DFT results

Q: What does r²SCAN give for Ni on Be's site in wurtzite BeO (space group P63mc)?
A: The Ni local moment for q = +1 (PAW sphere) is 1.96 μ_B, the Ni local moment for q = 0 (PAW sphere) is 1.65 μ_B and the Ni local moment for q = -1 (PAW sphere) is 0.93 μ_B.

Q: What does r²SCAN give for a Ni substitutional on Y in YAl$_{3}$N$_{4}$ (space group Cm, monoclinic) (ordered phase of the alloy)?
A: The Ni local moment for q = +4 (PAW sphere) is 0.58 μ_B, the Ni local moment for q = +2 (PAW sphere) is 0.71 μ_B, the Ni local moment for q = +1 (PAW sphere) is 1.28 μ_B, the Ni local moment for q = 0 (PAW sphere) is 1.72 μ_B and the Ni local moment for q = -1 (PAW sphere) is 1.51 μ_B.

Task: estimate the r²SCAN result for a Ni substitutional on Si in 4H-silicon carbide (2b site, CN = 4 (C), d$_{avg}$ = 1.89 Å).
Answer: Ni local moment for q = 0 (PAW sphere) 1.04 μ_B, Ni local moment for q = -1 (PAW sphere) 1.49 μ_B and Ni local moment for q = -2 (PAW sphere) 1.29 μ_B

Q: What does r²SCAN give for a Ni substitutional on Ga in gallium phosphide (GaP)?
A: The Ni local moment for q = -2 (PAW sphere) is 0.61 μ_B.

Task: estimate the r²SCAN result for Ni on Al's site in wurtzite AlN (space group P63mc).
Answer: Ni local moment for q = +1 (PAW sphere) 1.30 μ_B, Ni local moment for q = 0 (PAW sphere) 1.79 μ_B, Ni local moment for q = -1 (PAW sphere) 1.56 μ_B and Ni local moment for q = -2 (PAW sphere) 0.94 μ_B

Task: estimate the r²SCAN result for a Ni interstitial in orthorhombic tantalum(V) nitride (remark: a lower state may be missing).
Answer: Ni local moment for q = +2 (PAW sphere) 1.46 μ_B and Ni local moment for q = +1 (PAW sphere) 0.74 μ_B